compound; space group; theory; remark; mixing enthalpy with respect to C2/m HfTa₂Te₆ and C2/m HfNb₂Te₆ [meV/atom]
HfTaNbTe₆; Cm, monoclinic; SOGGA; doubtful: it includes the strain energy of another functional's geometry; -1.172